{"compound": "BaAlTaO5", "space_group": "Cmce", "system": "interstitial H", "method": "DFT (r2SCAN)", "volume that one added H atom takes up [Å³]": 4.7, "change of the cell's net moment with one H atom added [μB]": 0.00}
{"compound": "rocksaline MgN2W", "system": "hydrogen interstitial defect (H_i)", "method": "DFT (r2SCAN)", "volume that one added H atom takes up [Å³]": 4.4, "change of the cell's net moment with one H atom added [μB]": 0.00}
{"compound": "Ca2N39Na8Zr26", "space_group": "P1, No. 1", "system": "hydrogen interstitial defect (H_i)", "method": "DFT (r2SCAN)", "volume that one added H atom takes up [Å³]": -1.6, "change of the cell's net moment with one H atom added [μB]": 0.00}
{"compound": "NiGaSi", "space_group": "F-43m", "system": "interstitial H", "method": "DFT (r2SCAN)", "remark": "in a cell of 12 atoms", "volume that one added H atom takes up [Å³]": 2.9}